Q: What does r²SCAN give for the (001) surface of ZrSiS (P4/nmm)?
A: The workfunction is 4.8 eV.

Q: What does optB86b-vdW give for BiGeTe3 (Cmc2_1, #36)?
A: The volume is 34 Å3/atom.

Task: estimate the r2SCAN+rVV10, against HSE06's band edges result for Zr_Ta in Ta3O7Br (Cmcm, #63).
Answer: dopant acceptor ionization energy E_A − E_V 1.07 eV and depth of the defect's deepest level from the nearer band edge 1.07 eV

Q: What does r2SCAN+rVV10 give for Cs2InAlTe4 (C2, #5)?
A: The total magnetic moment per atom is 0.0 μ_B/atom.